Computed values

Sn$_4$SrSe$_3$S$_2$ [Immm] by DFT-r2SCAN (remark: doubtful: the cell and its end members may not have kept one structure) -> alloy formation enthalpy from the Immm parent compounds SrSn$_4$Se$_5$ and SrSn$_4$S$_5$ -1.149 meV/atom